DFT results

| Compound | Symmetry | Case | Theory | Remark | Result |
|---|---|---|---|---|---|
| Cd4HgSeTe4 | I-4 | Te-site As (As_Te), on 1 of 12 sublattice sites | HSE06 hybrid DFT | doubtful: it includes the strain energy of another functional's geometry | substitution energy 1.86 eV |
| AgO7P2Sc | C2 | P-site Si (Si_P), on 1 of 6 sublattice sites | r2SCAN meta-GGA | - | lattice constant a 6.809 Å; lattice constant b 8.554 Å; lattice constant c 4.658 Å; mean distance from the doped site to its 4 nearest neighbours 1.629 Å; change in volume per atom -0.207 % |
| InLaMg2Si | I4mm | - | PET-OMAD-S (machine-learned potential) | - | lowest optical phonon at the zone centre (negative if imaginary) 91.58 cm⁻¹ |
| CFLaN2(100) surface | Cmcm | d_slab = 5.8 Å | r2SCAN meta-GGA | - | ionization energy 4.92 eV |